First-principles data

- Sr3WO6 (P21/c): py-sc-fermi, on r2SCAN's energies with HSE06's band edges log10 of the free electrons per cm³ at 300 K 8.5, Fermi level at 300 K, below the conduction-band bottom 0.66 eV, log10 of the dissolved donor atoms per cm³ 19.3